arsenic dioxide (I41/amd, tetragonal) by HSE06 hybrid DFT -> average DOS within approximately ±0.2 eV of the Fermi level 0.209 states/eV per atom
ordered In0.5Al1.5NAs (Cmm2, orthorhombic) by BLYP -> average DOS within approximately ±0.2 eV of the Fermi level 0.226 states/eV per atom
MgCd2SnO4 (Imm2, orthorhombic), at 15 GPa by BEEF-vdW -> average DOS within approximately ±0.2 eV of the Fermi level 0.106 states/eV per atom
iron dichloride (R-3m, rhombohedral) by DFT-LDA -> average DOS within approximately ±0.2 eV of the Fermi level 0.828 states/eV per atom, mean Fermi velocity ⟨vF⟩ 1.385 10⁵ m/s, spin polarization near the Fermi level -100 %, maximum atom-resolved spin moment 3.388 μ_B [measured: ordered moment = 4.4 μB (hexagonal, for Fe, neutron diffraction)]
Au2AgIn2Sn (R3m, rhombohedral), -1.2% biaxial strain in the (0001) plane by r2SCAN meta-GGA -> average DOS within approximately ±0.2 eV of the Fermi level 0.329 states/eV per atom, mean in-plane stress (negative in compression) -1.019 GPa
SnReSe4 (C2/m, monoclinic) by HSE06 hybrid DFT -> average DOS within approximately ±0.2 eV of the Fermi level 0.241 states/eV per atom, spin polarization near the Fermi level 39.65 %, maximum atom-resolved spin moment 2.080 μ_B
ordered ScP0.8Sb0.2 (R-3m, rhombohedral) by MGGAC -> average DOS within approximately ±0.2 eV of the Fermi level 0.151 states/eV per atom
GeSi8C (R3m), -1.5% uniaxial strain along [11-20] by SCAN -> average DOS within approximately ±0.2 eV of the Fermi level 0.044 states/eV per atom